DFT results

With SG4, we obtain for Cs₂MoO₂S₂ (0 0 1) in C2/c (13.1 Å thick) a calculated smallest direct gap of 2.565 eV. Calculations on HgGeSe (0 1 0) in P2₁/m (9.9 Å thick) with HISS+SOC yield a calculated smallest direct gap of 0.961 eV. Calculations on CsVO₃ in Pbcm with HSEsol yield a calculated smallest direct gap of 4.612 eV. Calculations on a film, in (100) orientation, of TiGeO₄ (film thickness ~9 Å, plane indexed on the ordered lattice, Sn replacing the outermost Ti atoms) with HSE06 yield a calculated smallest direct gap of 3.414 eV. Calculations on CdHgZn₃Te₅ (0 1 0) in Cm (8.8 Å thick) with PBEsol+D3(BJ) yield a calculated smallest direct gap of 1.413 eV. Calculations on Zn2CdTe3 in Cmc21 with HISS yield a calculated smallest direct gap of 2.299 eV. With HISS+SOC, we obtain for a two-dimensional (2D) nanosheet of NaTaBr₆ in C2/m (2-layer) a calculated smallest direct gap of 3.346 eV. Calculations on a (11-20) film of Mg2PbS3 (about 8 Å thick (on the ordered crystal's own axes), with Hg for the outermost Pb) with HSE06 yield a calculated smallest direct gap of 1.618 eV. Calculations on Pb₄SnS₅ (1 1 0) in I4/m (13.1 Å thick) with PBEsol yield a calculated smallest direct gap of 0.787 eV. With HSE06, we obtain for the (100) surface of RaI4 in P-1 (17.4 Å film) a calculated smallest direct gap of 2.514 eV. With r2SCAN, we obtain for the (001) surface of CsAgTeS3 in P21/c (12.2 Å film) a calculated smallest direct gap of 0.293 eV. Calculations on ordered Cd₀.₂₅Zn₀.₇₅Te (0 1 0) in Cm (8.7 Å thick) with HSE06 yield a calculated smallest direct gap of 2.526 eV.